First-principles data

Task: estimate the DFT-r2SCAN result for triclinic Y8GaAl2 (P-1).
Answer: lattice constant a 5.047 angstrom, lattice parameter b 6.717 angstrom and cell length c 9.768 angstrom

Task: estimate the DFT-PBEsol result for the neutral selenium vacancy (V_{Se}) (next to 1 Ga and 3 Zn) in rhombohedral CuZn2GaSe4 (R3m) (32 atoms/cell).
Answer: mean outward NN displacement Δr around the defect -0.512 angstrom and largest displacement of a host atom 1.398 angstrom

Task: estimate the HISS result for hexagonal Mn4AlC2As(11-20) surface (P-6m2) (slab thickness = 4.4 Å) (remark: doubtful).
Answer: E_vac − EF 4.43 eV

Q: What does DFT (LDA) give for a substitutional lead impurity at the germanium site (Pb_{Ge}) in cubic Zr4Co7Ge6 (Im-3m) (1-in-12 replacement) (remark: doubtful: it includes the strain energy of another functional's geometry)?
A: The substitutional energy is 2.10 eV.